Simulation summary

With SOGGA, we obtain for C20H16Br4FeS8Se8 (P-1) (+1% uniaxial strain along [010]) a total magnetic moment per atom of 0.08 μ_B/atom.

Calculations on InLiGeSe4 (I-4) with HSE06 yield a D_calc of 4.587 g cm⁻³, a mean nearest-neighbor separation of 2.435 Å, a lattice parameter a of 5.808 Å, a c-axis lattice parameter of 10.95 Å and an average of the 4 shortest interatomic distances from the Li site of 2.607 Å.